DFT results

chromium titanium hafnium nitride (CrTiHfN3) [P3m1, #156], +1% biaxial strain in the (0001) plane by DFT-PBE => strain normal to the (0001) plane -0.903 %
WMoS3Se [P3m1], -1.5% biaxial strain in the (0001) plane by PBE+D3(BJ) => strain normal to the (0001) plane 0.519 %
Sn2GeSi [P3m1, #156], +1.5% biaxial strain in the (0001) plane by DFT-PBE => strain normal to the (0001) plane -0.597 %
Mg4SeTe3 [P3m1, #156], +1.5% biaxial strain in the (0001) plane by DFT-PBE => strain normal to the (0001) plane -1.301 %
CdZnSSe [P3m1, #156], +1% biaxial strain in the (0001) plane by DFT-PBE => strain normal to the (0001) plane -0.693 %
BaAl2B2O7 [R32], -1.5% biaxial strain in the (0001) plane by DFT-PBEsol => strain normal to the (0001) plane 1.819 %
4H-Ge, -1.5% biaxial strain in the (0001) plane by DFT-PBE => strain normal to the (0001) plane 0.534 %
aluminum gallium fluoride (AlGaF6) [R-3, #148], +1.5% biaxial strain in the (0001) plane by DFT-PBE => strain normal to the (0001) plane -0.610 %
4H-ZnS, +1.5% biaxial strain in the (0001) plane by DFT (LDA) => strain normal to the (0001) plane -0.951 %
In5Ga2PAs6 [R3m, #160], -0.75% biaxial strain in the (0001) plane by DFT-PBEsol => strain normal to the (0001) plane 0.448 %
cobalt nickel silicide (Co7NiSi8) [R3, #146], -1.5% biaxial strain in the (0001) plane by DFT-PBEsol => strain normal to the (0001) plane 1.193 %
titanium vanadium sulfide (TiVS4) [P-3m1, #164], -1.6% biaxial strain in the (0001) plane by PBE+D3(BJ) => strain normal to the (0001) plane 1.129 %
HfZrCN [R3m, #160], -3% biaxial strain in the (0001) plane by DFT-PBEsol => strain normal to the (0001) plane 1.977 %
PtCuSn2 intermetallic [P-3m1, #164], +1% biaxial strain in the (0001) plane by DFT (LDA) => strain normal to the (0001) plane -0.816 %
zinc nickel oxide (ZnNi3O4) [R-3m, #166], +2% biaxial strain in the (0001) plane by DFT-PBEsol => strain normal to the (0001) plane -2.350 %
Lu2YSc3O9 [P3m1], +3% biaxial strain in the (0001) plane by DFT-r2SCAN => strain normal to the (0001) plane -3.449 %